Simulation summary

When N on O's site next to interstitial Zn in wurtzite ZnO (space group P63mc) (charge +2, spin 1/2, about C1 symmetry, nucleus: Zn with 3 O at 1.91 to 2.00 Å and 1 N at 2.20 Å, 2.2 Å from the atom with the most spin) is calculated with r²SCAN on HSE06 geometries, the ⁶⁷Zn quadrupolar coupling constant CQ is 29.1 MHz and the net unpaired spin inside the atomic Voronoi polyhedron is 0.028 electrons.
When the (V_Ga–H_i) defect complex in GaInO4Zn (space group #10) (Ga and Zn ordered in rows, charge -1, spin 1/2, about C1 symmetry, nucleus: Zn with 4 O at 1.91 to 2.00 Å, 2.3 Å from the atom with the most spin) is calculated with HSE06 (remark: this charge is never the stable one), the ⁶⁷Zn quadrupolar coupling constant CQ is -14.4 MHz, the EFG asymmetry parameter η is 0.69, the net unpaired spin inside the atomic Voronoi polyhedron is 0.018 electrons, the PAW-sphere s spin population of the atom is -0.007 electrons, the PAW-sphere p spin population of the atom is -0.006 electrons and the Nd↑ − Nd↓ in the atom's PAW sphere is 0.031 electrons.
When As on Si's site next to Zn on Si's site in diamond cubic Si (space group Fd-3m) (charge 0, spin 1/2, about Cs symmetry, nucleus: Zn with 3 Si at 2.34 to 2.42 Å and 1 As at 2.45 Å, part of the defect, 2.41 Å from the atom with the most spin) is calculated with r²SCAN on HSE06 geometries, the ⁶⁷Zn quadrupolar coupling constant CQ is -24.0 MHz and the net unpaired spin inside the atomic Voronoi polyhedron is 0.104 electrons.